{"compound": "Mo2 Nb1 S1 Se5", "space_group": "No. 8", "system": "two-dimensional crystal, 2L", "method": "r2SCAN+D3(BJ)", "density of states within about 0.2 eV of the Fermi energy [states/eV per atom]": 0.369}
{"compound": "ordered CdSe0.5Te0.5", "space_group": "No. 156", "system": "Cd-site Zn (next to 1 Se and 3 Te), sublattice concentration 1/16", "method": "DFT-HSE06", "calculated largest energy gap near the Fermi level [eV]": 1.104, "calculated gap between the highest occupied and lowest unoccupied levels [eV]": 1.104}
{"compound": "Co1 Ir1 Sc1 Sn1", "space_group": "No. 216", "system": "(110) surface plane, 8.9-Å-thick slab", "method": "DFT-HSE06", "net magnetic moment μ [μB per atom]": 0.28}
{"compound": "B2 Ba1 Se6 Si1", "space_group": "No. 1", "system": "neutral missing Se atom (site 4 of 6), 30-atom supercell", "method": "N12-SX", "calculated largest energy gap near the Fermi level [eV]": 2.894, "calculated gap between the highest occupied and lowest unoccupied levels [eV]": 2.894}
{"compound": "Ag1 Cu1 In8 Ni2", "space_group": "No. 89", "system": "(110) surface plane, 4.6-Å-thick slab", "method": "BEEF-vdW", "remark": "doubtful: it includes the strain energy of another functional's geometry", "surface energy per unit area [J m-2]": 0.60}
{"compound": "Hf6Ti6AlIn3", "space_group": "Fmm2", "method": "PET-OMAD-S (machine-learned potential)", "V/N [Å3/atom]": 19.1}
{"compound": "Al1 As5 B1 Ga3", "space_group": "No. 44", "method": "DFT-HSE06", "calculated E_gap [eV]": 1.30}
{"compound": "Al5 W1", "space_group": "No. 182", "system": "Al-site Fe (site 2 of 3), sublattice concentration 1/40", "method": "DFT-HSE06", "remark": "doubtful", "net spin magnetic moment per cell [μ_B]": 3.636}
{"compound": "Tl2MnBr2Cl4", "space_group": "I4/mmm", "method": "vdW-DF-cx", "max. atomic spin moment ms [μ_B]": 2.728}
{"compound": "Ba3 Co4 Ge4", "space_group": "No. 217", "method": "HISS", "remark": "doubtful: a missing or small moment may come from starting with too little spin, or none", "density of states within about 0.4 eV of the Fermi energy [states/eV per atom]": 0.579}
{"compound": "Au1 Ti2 V1", "space_group": "No. 131", "system": "Ti-site W, sublattice concentration 1/16", "method": "DFT-PBEsol", "density of states within about 0.4 eV of the Fermi energy [states/eV per atom]": 1.043}
{"compound": "Au2 Ga2 Sb1", "space_group": "No. 194", "system": "neutral missing Sb atom, 30-atom simulation cell, with respect to the elemental phases", "method": "vdW-DF3-opt2", "remark": "doubtful: it includes the strain energy of another functional's geometry", "formation energy [eV]": 0.66}
{"compound": "Pd1 Si1 Sr1", "space_group": "No. 198", "system": "(001) surface plane, 9.7-Å-thick slab", "method": "DFT (LDA)", "density of states within about 0.2 eV of the Fermi energy [states/eV per atom]": 0.604}
{"compound": "Cu1 Fe1 Pd3", "space_group": "No. 63", "system": "(100) surface plane, 7.8-Å-thick slab", "method": "DFT-r2SCAN", "max. atomic spin moment ms [μ_B]": 3.596}
{"compound": "InAl2P2As", "space_group": "Cm", "method": "PET-OMat-S (machine-learned potential)", "remark": "without LO-TO splitting", "highest Γ-point phonon frequency [cm^-1]": 427}
{"compound": "Ge1 Ni6 Te2", "space_group": "No. 107", "method": "DFT-PBEsol", "E_form [eV/atom]": -0.24}
{"compound": "Mg5 O6 Zn1", "space_group": "No. 115", "system": "(110) surface plane, 4.0-Å-thick slab", "method": "DFT (LDA)", "conduction band minimum below the vacuum level [eV]": 3.29}
{"compound": "Co5Ag3", "space_group": "Imm2", "system": "(100) surface, 3.9 Å film", "method": "DFT-PBEsol", "calculated E_gap [eV]": 0.00}
{"compound": "O4 Pu1 Sr1", "space_group": "No. 166", "system": "(11-20) surface plane, 5.8-Å-thick slab", "method": "DFT-HSE06", "max. atomic spin moment ms [μ_B]": 2.783}
{"compound": "Mo2 S3 Se5 V2", "space_group": "No. 156", "system": "vanadium-site Bi (next to 6 Se), sublattice concentration 1/6", "method": "DFT (LDA)", "remark": "doubtful: it includes the strain energy of another functional's geometry", "substitutional energy [eV]": 4.09}
{"compound": "Nb3 Te4", "space_group": "No. 176", "system": "Nb-site Au, 8.33% Au doping", "method": "DFT-PBEsol", "density of states within about 0.4 eV of the Fermi energy [states/eV per atom]": 0.451}
{"compound": "ordered Ge0.8Si0.2", "space_group": "No. 8", "system": "Si-site Sn (site 2 of 2), sublattice concentration 1/6", "method": "DFT-HSE06", "substitutional energy [eV]": 0.24}
{"compound": "Pd5Au4Bi", "space_group": "P4/mmm", "method": "MS-B86bl", "remark": "doubtful: it includes the strain energy of another functional's geometry", "E_form [eV/atom]": -0.11}
{"compound": "Cu1 Ni1 Pd4 Sn2", "space_group": "No. 47", "method": "DFT-HSE06", "E_form [eV/atom]": -0.49}